r²SCAN predicts that a (001) slab of Al$_{8}$Ga$_{2}$V in P$\bar{1}$ (slab thickness = 20.8 Å) has a density of states within about 0.2 eV of the Fermi level of 0.492 states/eV per atom. GGA-PBEsol gives a film, in (100) orientation, of Ni$_{8}$Nb (~11 Å thick ({110} of the parent cubic lattice), outermost Ni replaced by Co) a density of states within about 0.2 eV of the Fermi level of 1.193 states/eV per atom, a spin polarisation near the Fermi level of -56.63 % and a largest spin moment on one atom of 1.865 μB. HISS gives a (11$\bar{2}$0) slab of Pt$_{3}$Sc$_{2}$Mg$_{2}$ in R$\bar{3}$m (slab thickness = 9.1 Å) a density of states within about 0.2 eV of the Fermi level of 0.434 states/eV per atom. HSE06 gives a (100) slab of CuAgCo$_{2}$ in I4/mmm (slab thickness = 7.1 Å) a density of states within about 0.2 eV of the Fermi level of 0.328 states/eV per atom and a spin polarisation near the Fermi level of -31.05 %. r²SCAN+D3(BJ)-ATM predicts that a (110) slab of Pd$_{3}$NbMg$_{2}$ in P4/mmm (slab thickness = 4.1 Å) has a density of states within about 0.2 eV of the Fermi level of 0.780 states/eV per atom. GGA-PBEsol predicts that a (100) slab of CoTi$_{3}$ in Imm2 (slab thickness = 4.3 Å) has a density of states within about 0.2 eV of the Fermi level of 1.351 states/eV per atom, a spin polarisation near the Fermi level of -2.82 % and a largest spin moment on one atom of 0.479 μB. r²SCAN+SOC gives Al$_{5}$PdY$_{3}$ in P$\bar{6}$2m a density of states within about 0.2 eV of the Fermi level of 0.290 states/eV per atom. r²SCAN predicts that the (110) surface of Ta2AuAl in P4mm (4.0 Å film) has a density of states within about 0.2 eV of the Fermi level of 0.863 states/eV per atom. HSE06 predicts that the (100) surface of CaScTiPt2 in I-4m2 (10.9 Å film) has a density of states within about 0.2 eV of the Fermi level of 0.673 states/eV per atom. r²SCAN gives a (10$\bar{1}$0) slab of GaSc$_{3}$O in P6$_{3}$/mmc (slab thickness = 15.8 Å) a density of states within about 0.2 eV of the Fermi level of 0.958 states/eV per atom. r²SCAN+D3(BJ) predicts that a (001) slab of Ga$_{2}$La$_{5}$ in C2/c (slab thickness = 8.7 Å) has a density of states within about 0.2 eV of the Fermi level of 1.160 states/eV per atom. r²SCAN+rVV10 predicts that a (11$\bar{2}$0) slab of Ni$_{2}$ZrLaGe$_{2}$ in P$\bar{3}$m1 (slab thickness = 4.2 Å) has a density of states within about 0.2 eV of the Fermi level of 0.944 states/eV per atom. r²SCAN gives a (110) slab of Nb$_{5}$S$_{2}$ in I4/mmm (slab thickness = 4.7 Å) a density of states within about 0.2 eV of the Fermi level of 0.986 states/eV per atom. LDA gives Zn$_{6}$IrCa$_{2}$ in P$\bar{3}$m1 (remark: doubtful) a density of states within about 0.2 eV of the Fermi level of 0.337 states/eV per atom. r²SCAN gives a (010) slab of TiNb$_{5}$C$_{6}$ in C2/m (slab thickness = 9.4 Å) a density of states within about 0.2 eV of the Fermi level of 0.373 states/eV per atom. optB86b-vdW predicts that a (10$\bar{1}$0) slab of Pd$_{6}$Y$_{2}$Sb$_{3}$ in P$\bar{6}$2m (slab thickness = 13.1 Å) has a density of states within about 0.2 eV of the Fermi level of 0.490 states/eV per atom.